Task: estimate the r²SCAN result for a (10-2) slab of Sr2RhF7 in P21/c (F termination above 2 F, F and F, from the bulk band edges).
Answer: electron affinity 4.12 eV

Q: What does HSE06 give for the (001) surface of As2O3 in P21 (ending in As over O, AsO and O, from the bulk band edges)?
A: The electron affinity is 2.19 eV.

Q: What does HSE06 give for a (331) slab of SrCaAuBi in F-43m (a half layer of Au termination above Sr, from the bulk band edges)?
A: The electron affinity is 2.58 eV.

Q: What does HSE06 give for a (010) slab of thortveitite-type Mg2P2O7 (Mg termination above 2 O, from the bulk band edges)?
A: The electron affinity is 0.24 eV.

Task: estimate the HSE06 result for a (20-1) slab of La4CuO7 in C2/m (O termination above La, from the bulk band edges).
Answer: electron affinity 1.93 eV

Task: estimate the r²SCAN result for a (100) slab of CuNbF6 in Fm-3m (F termination above CuNbF4, from the bulk band edges).
Answer: electron affinity 4.49 eV

Task: estimate the r2SCAN+rVV10 result for a (010) slab of Al(OH)2I·2H2O in C2/c (2 H termination above 2 O, from the bulk band edges).
Answer: electron affinity 1.62 eV

Task: estimate the HSE06 result for a (101) slab of Cu2InAlS4 in I-4 (Cu termination above S and Cu, from the bulk band edges).
Answer: electron affinity 3.99 eV

Q: What does r2SCAN+rVV10 give for a (103) slab of BaMg2Bi2 in I4/mmm (Mg termination above Bi, from the bulk band edges)?
A: The electron affinity is 3.09 eV.

Q: What does r²SCAN give for a (100) slab of Sr2LaCu2GaO7 in Ima2 (a half layer of La termination above 2 O, from the bulk band edges) (remark: The ionisation energy lies outside the usual range, so it may be wrong)?
A: The electron affinity is 0.91 eV.

Task: estimate the r²SCAN result for a (100) slab of HfZrO4 in P4/nbm (2 O termination above HfZr, from the bulk band edges).
Answer: electron affinity 3.83 eV

Q: What does r²SCAN give for a (001) slab of BaGd2PdO5 in P4/mbm (a half layer of O termination above Gd2O, from the bulk band edges)?
A: The electron affinity is 3.46 eV.